r²SCAN+rVV10 run on F-for-NH₂ exchanged GaN(101̄0) at 2.0 per nm², with one NH₂ on each top Ga and one H on each top N before the exchange, reaction NH2(surface) + 1/2 F2(g) → F(surface) + 1/2 N2(g) + H2(g), in-plane supercell area: 0.99 nm2 (remark: not checked against measurements) finished: mean reaction energy (from zero up to this coverage) = -2.79 eV
r²SCAN+rVV10 run on reconstructed SiO₂ (α-cristobalite) (101) with NH₂, after adsorbing 1.2 HF per nm², reaction HF(g) → HF(surface, split or whole), in-plane supercell area: 1.63 nm2 (remark: not checked against measurements; the surface is metastable, as it has a lower form) finished: mean reaction energy (from zero up to this coverage) = -1.17 eV, mean reaction energy (from 0.6 per nm² up to this coverage) = -1.16 eV
RPBE//r²SCAN+rVV10 run on Cl-saturated Ge(111) (one Cl bonded to each top Ge atom) after 4.8 Cl per nm² has been adsorbed, reaction Cl(g) → Cl(surface), in-plane supercell area: 1.25 nm2 (remark: r2SCAN+rVV10 missed its lab check on metals; a rebuilt layer, which a real surface needn't reach) finished: mean reaction energy (from zero up to this coverage) = -2.14 eV
RPBE//r²SCAN+rVV10 run on initially bare Al(100), after adsorbing 3.1 S per nm², reaction S(g) → S(surface), 1.27 nm² cell (remark: r2SCAN+rVV10 missed its lab check; a rebuilt layer, which a real surface needn't reach) finished: mean reaction energy (from zero up to this coverage) = -4.54 eV
RPBE//r²SCAN+rVV10 run on hydroxylated, reconstructed tetragonal SrTiO₃(001) with a SrO termination, twofold Sr-bridging OH and lattice OH, following replacement of 3.3 OH per nm² by F, reaction OH(surface) + 1/2 F2(g) → F(surface) + 1/2 O2(g) + 1/2 H2(g), in-plane supercell area: 1.21 nm2 (remark: not checked against measurements) finished: mean reaction energy (from zero up to this coverage) = -1.14 eV
rev-vdW-DF2//r²SCAN+rVV10 run on F-saturated Si(111) (one F bonded to each top Si atom) after 10.4 F per nm² has been adsorbed, reaction F(g) → F(surface), in-plane supercell area: 1.15 nm2 (remark: r2SCAN+rVV10 missed its lab check on metals; a rebuilt layer, which a real surface needn't reach) finished: mean reaction energy (from zero up to this coverage) = -5.01 eV
RPBE//r²SCAN+rVV10 run on initially clean Au(111) after adsorption of 10.3 Cl atoms per nm², reaction HCl(g) → Cl(surface) + 1/2 H2(g), in-plane supercell area: 0.87 nm2 (remark: r2SCAN+rVV10 missed its lab check; a rebuilt layer, which a real surface needn't reach) finished: mean reaction energy (from zero up to this coverage) = 0.50 eV
r²SCAN+rVV10 run on initially clean Rh(100) after adsorption of 10.5 Br atoms per nm², reaction 1/2 Br2(g) → Br(surface), in-plane supercell area: 1.15 nm2 (remark: this method missed its lab check; a rebuilt layer, which a real surface needn't reach; its electronic state is in doubt; r2SCAN+rVV10's magnetism here may be an artefact) finished: mean reaction energy (from zero up to this coverage) = -1.81 eV, mean reaction energy (from 7.0 per nm² up to this coverage) = -0.61 eV
RPBE//r²SCAN+rVV10 run on initially clean Nb(110) after adsorption of 3.3 F atoms per nm², reaction F(g) → F(surface), in-plane supercell area: 0.92 nm2 (remark: r2SCAN+rVV10 missed its lab check) finished: mean reaction energy (from zero up to this coverage) = -5.38 eV
rev-vdW-DF2//r²SCAN+rVV10 run on 4H-SiC(0001̄) surface with every top-layer C capped by one H, after 6.1 H per nm² are exchanged for Br, reaction H(surface) + HBr(g) → Br(surface) + H2(g), in-plane supercell area: 0.98 nm2 (remark: r2SCAN+rVV10 missed its lab check on metals; on the hexagonally stacked one of this polytype's two terraces) finished: mean reaction energy (from zero up to this coverage) = 0.70 eV, mean reaction energy (from 3.1 per nm² up to this coverage) = 0.99 eV
r²SCAN+rVV10 run on initially bare Ru(10-10), after adsorbing 8.7 Br per nm², reaction Br(g) → Br(surface), 0.92 nm² cell (remark: this method missed its lab check; r2SCAN+rVV10's magnetism here may be an artefact) finished: mean reaction energy (from zero up to this coverage) = -3.56 eV
r²SCAN+rVV10 run on initially clean m-ZrO₂(001) after O → 2 F exchange at 0.9 O/nm² (rearranged structure), reaction O(surface) + F2(g) → 2 F(surface) + 1/2 O2(g), in-plane supercell area: 1.07 nm2 (remark: not checked against measurements; a rebuilt layer, which a real surface needn't reach) finished: mean reaction energy (from zero up to this coverage) = -6.22 eV
RPBE//r²SCAN+rVV10 run on initially clean W(110) after adsorption of 14.2 N atoms per nm², reaction 1/2 N2(g) → N(surface), in-plane supercell area: 0.85 nm2 (remark: r2SCAN+rVV10 missed its lab check; a rebuilt layer, which a real surface needn't reach) finished: mean reaction energy (from zero up to this coverage) = -0.92 eV, mean reaction energy (from 10.6 per nm² up to this coverage) = -0.14 eV